First-principles data

ordered Hg0.25Mg0.75Te in Amm2 was studied in r²SCAN, where its average volume per atom equals 34.2 Å3/atom.

Within PET-OMat-S (machine-learned potential), Al3As2P in Imm2 is found to have a Hill shear modulus of 41.39 GPa, a Hill Young's modulus EH of 104.1 GPa, a Poisson's ratio (Voigt–Reuss–Hill average) of 0.258, a hardness (Vickers, empirical estimate) of 6.250 GPa, a longitudinal wave velocity of the polycrystalline aggregate of 6.293 km/s and a transverse acoustic velocity vT in polycrystalline form of 3.594 km/s.

Sr2Se3S3 in P1 was studied in GGA-PBEsol (remark: doubtful), where its ε(0) equals 13.1.

LiRhSiZr in F-43m was studied in PET-MAD-S 1.6 (machine-learned potential), where its incompressibility equals 136 GPa.

ordered Sn0.375Si0.625 in P-43m was studied in r²SCAN (remark: without LO-TO splitting), where its highest phonon wavenumber at q = 0 (without LO–TO splitting) equals 427 cm^-1.

AgAuCu2 in P4/mmm was studied in HISS, where its incompressibility equals 120 GPa.

Au8F6S in R-3 was studied in GGA-PBEsol, where its frequency of the lowest Γ-point optical mode (negative values denote imaginary frequencies) equals 13.89 cm^-1.

Within DFT-LDA, ordered Cd0.2Mg0.8O in I-4m2 is found to have an effective mass of electrons of 0.34 m0.

L10 FePt (external pressure of 3 GPa) was studied in HSE (remark: without LO-TO splitting), where its highest phonon wavenumber at q = 0 (without LO–TO splitting) equals 248 cm^-1.

Within HSEsol, AgCaCsTe2 in I-4m2 is found to have a calculated lowest direct bandgap of 2.456 eV.

LuAuSSe in R-3m was studied in PET-OMAD-S (machine-learned potential), where its frequency of the lowest Γ-point optical mode (negative values denote imaginary frequencies) equals -45.02 cm^-1.

Within r²SCAN, Pt2Pd3 in I4/mmm (+1% biaxial strain in the (110) plane) is found to have a DOS within ~0.2 eV of EF of 1.844 states/eV per atom, a ΔE vs. the undeformed cell of 1.434 meV atom⁻¹ and an average in-plane normal stress (+ tensile, − compressive) of 1.437 GPa.

Within r2SCAN+D3(BJ)-ATM, Nb2O2I3Br in P1 is found to have an average volume per atom of 26.4 Å3/atom.

Within r²SCAN, AgBaPdSr in Amm2 (under biaxial strain of +2% in the (001) plane, other dimensions fixed) is found to have a DOS within ~0.2 eV of EF of 0.506 states/eV per atom, a mean magnitude of the group velocity on the Fermi surface of 4.978 10⁵ m/s, a ΔE vs. the undeformed cell of 5.511 meV atom⁻¹ and an average in-plane normal stress (+ tensile, − compressive) of 1.345 GPa.

Ca2La2Ru in P4/mmm was studied in HSE (remark: doubtful: it includes the strain energy of another functional's geometry), where its formation energy equals -0.16 eV/atom.

Br4Li2Mg in Cmmm (sheared by +2.25% between the [100] and [001] axes) was studied in PBE0 (remark: without LO-TO splitting), where its highest phonon wavenumber at q = 0 (without LO–TO splitting) equals 337 cm^-1.